First-principles data

According to LDA, the (110) surface of ordered AlP₀.₅Sb₀.₅ [I4̄2d] (4.1 Å thin film) has a calculated band gap of 1.85 eV.
At the vdW-DF2 level, a neutral N vacancy (next to 1 Mo and 5 W) in W3MoN4 [Pmn21] (32-atom cell, from the pure elements) (remark: doubtful: it includes the strain energy of another functional's geometry) shows a formation energy of -0.63 eV.
According to r2SCAN, KIrSe₂ [R3̄m] has a hole mass (harmonic mean over directions) of 0.855 m_e.
At the r2SCAN level, a neutral As vacancy (site 2 of 2) in Ga₅NAs₄ [Imm2] (30 atoms/cell) shows a mean outward shift of the defect site's first shell of neighbours of -0.192 Å and a largest shift of a host atom of 0.645 Å.
At the HSEsol level, O replacing S in a sheet of BiSF (14.3% O-doped) (remark: doubtful) shows an electron affinity of 4.95 eV.
At the PBEsol level, CsK₃H₄S₂Se₂ [P1] shows a formation energy of -0.73 eV/atom.
At the PBEsol level, a (110) film of W2PtPd3 (about 9 Å thick (on the ordered crystal's own axes), with Cu for the outermost Pd) shows a work function of 5.01 eV.
At the PBEsol level, ordered Hf₀.₅Ti₀.₅N [P6₃/mmc] shows an elastic constant C33 of 551.2 GPa, an elastic constant C44 of 178.2 GPa, a Poisson's ratio (Hill average) of 0.221, a longitudinal speed of sound in a polycrystal of 7.197 km/s, a transverse speed of sound in a polycrystal of 4.306 km/s and an elastic Debye temperature of 648.7 K.
At the r2SCAN level, neutral antisite Rh on the Ge sublattice in CaRh₂GaGe [I4mm] (25 atoms/cell) shows a density of states within about 0.4 eV of the Fermi level of 0.436 states/eV per atom.
According to HSE06, the (001) surface of Y₅Ir₂ [C2/c] (3.5 Å thin film) has a calculated band gap of 0.00 eV.
According to PBEsol, Zr₂Pd₂Cu₂GaAl [P4̄m2] has a volume of 15.5 Å³/atom.
At the r2SCAN+rVV10+SOC level, Bi replacing Cu in Pt₇Cu [Fm3̄m] (on 1 of 4 sublattice sites) shows a density of states within about 0.4 eV of the Fermi level of 1.028 states/eV per atom.